Computed values

An O atom (of a hydroxyl; neighbours Ga at 1.94 Å (which has 5 O), Zn at 2.05 Å (5 O); H at 0.967 Å; 0.97 Å from the defect) at interstitial H (charge -1; as a hydroxyl; nearest metals Zn at 2.4 Å, Ga at 2.4 Å, Ga at 2.8 Å, Ga at 3.4 Å and Ga at 3.6 Å) in a-InGaZnO<sub>4</sub> obtained at a quenching rate of 270 K ps⁻¹ was studied in HSE06 on r2SCAN geometries (remark: such values missed their lab check; a learned potential made the glass; metals trap two of the electrons, and in HSE06 such forms are almost never as stable as charge +1; includes a lasting rearrangement of the glass), where its ¹⁷O quadrupole coupling C_Q (eQV_zz/h) equals -6.40 MHz and its asymmetry parameter η of the electric field gradient tensor equals 0.80.